Within transition-state theory on r2SCAN+rVV10, the reaction [C5H14NSi]* + Si(OH)(OtBu)3 → OH* + [C5H14NSi]Si(OtBu)3* (Si(OH)(OtBu)3 = tris(tert-butoxy)(hydroxy)silane) at a full inhibitor layer of (dimethylamino)trimethylsilane (bound by SiMe3(NMe2) → SiC5H14N* + ½ H2; 2.0 per nm²), less one molecule per cell, on bare W(110) (1.48 nm² cell, gas at 10 Pa) (remark: not checked against measurements; from a constrained structure, not a true saddle; with estimated vibrations) is found to have a log10 of the frequency factor for reaction of the adsorbed molecule in s⁻¹ at 250 °C of 11.5 and a decadic logarithm of the rate coefficient in s⁻¹ for reaction out of the adsorbed state at 250 °C of -23.4.
Within transition-state theory on r2SCAN+rVV10, the reaction [C6H6O3P]* + Ru(tmm)(CO)3 → [C6H6O3P]Ru(tmm)(CO)2* + CO (Ru(tmm)(CO)3 = tricarbonyl(trimethylenemethane)ruthenium) at a full inhibitor layer of phenylphosphonic acid (bound by PhPO3H2 → PC6H6O3* + ½ H2; 4.5 per nm²) on clean (100)-oriented TiN surface (1.78 nm² cell, gas at 10 Pa) (remark: not checked against measurements; from a constrained structure, not a true saddle; its electronic state is in doubt; with estimated vibrations) is found to have a log10 of the frequency factor for reaction of the adsorbed molecule in s⁻¹ at 250 °C of 11.3 and a decadic logarithm of the rate coefficient in s⁻¹ for reaction out of the adsorbed state at 250 °C of -42.4.
The reaction Ru(tmm)(CO)3 → Ru(tmm)(CO)2* + CO* (Ru(tmm)(CO)3 = tricarbonyl(trimethylenemethane)ruthenium) at a full inhibitor layer of trichloro(propyl)silane (bound by Si(nPr)Cl3 → SiC3H7Cl2* + Cl*; 2.0 per nm²) on bare Cu(111) (1.48 nm² cell, gas at 10 Pa) was studied in transition-state theory on r2SCAN+rVV10 (remark: not checked against measurements; a spectator ligand has slipped on or left its metal; the inhibitors move aside, over an unknown barrier; with estimated vibrations), where its log10 of the frequency factor for reaction of the adsorbed molecule in s⁻¹ at 250 °C equals 12.6, its decadic logarithm of the rate coefficient in s⁻¹ for reaction out of the adsorbed state at 250 °C equals -5.8, its log10 of the rate constant of the reverse reaction in s⁻¹ at 250 °C equals 11.9 and its base-10 logarithm of the per-site forward rate in s⁻¹ at 250 °C, assuming no reverse reaction equals -14.8.
Within transition-state theory on r2SCAN+rVV10, the reaction Ru(EtCp)2 → Ru(EtCp)* + EtCp* (Ru(EtCp)2 = bis(ethylcyclopentadienyl)ruthenium) on OH-covered m-HfO<sub>2</sub>(-111) (terminal hydroxyls: 2.3 nm⁻², bridging hydroxyls: 2.3 nm⁻²) (1.31 nm² cell, gas at 10 Pa) (remark: this method missed its lab check on sticking probabilities; with estimated vibrations) is found to have a log10 of the frequency factor for reaction of the adsorbed molecule in s⁻¹ at 250 °C of 12.7 and a decadic logarithm of the rate coefficient in s⁻¹ for reaction out of the adsorbed state at 250 °C of -12.2.